Computed values

At the r²SCAN+rVV10 level, C12H11BrN2O2 in P-1 shows a field gradient Vzz (Br) of 75.3 ×10²¹ V/m², a field gradient's asymmetry (Br) of 0.12, a quadrupole coupling size (Br) of 562 MHz and a highest NQR line (Br) of 282 MHz.
At the r²SCAN+rVV10 level, monoclinic Pb3Te2Cl2 in No. 12 shows a nearest neighbours (Pb–Cl) of 2.88 Å and a nearest neighbours (Pb–Te) of 3.15 Å.
At the r²SCAN+U+rVV10 level, Cu2MnBr8 in P-1 shows a formation energy of -0.51 eV per atom.
According to r2SCAN meta-GGA, ScZr2Ru5Si2 in P4/mbm has a reflectance (450 nm) of 51 %, a reflectance (550 nm) of 53 %, a reflectance (633 nm) of 55 % and a reflectance (650 nm) of 54 %.